Computed values

* the reaction Ru(dmbd)(CO)3* → Ru(CO)3* + dmbd* on Ru(10-15), dmbd: 2,3-dimethylbutadiene: rev-vdW-DF2 (remark: this method puts whole depositions too far uphill) reaction energy (each species adsorbed separately) -1.68 eV
* the reaction Mo((CH3)3CN)2(N(CH3)2)2* + O* → Mo((CH3)3CN)2(CH3NCH2)(N(CH3)2)* + OH* on Mo(110): rev-vdW-DF2 (remark: this method puts whole depositions too far uphill) reaction energy (each species adsorbed separately) 0.22 eV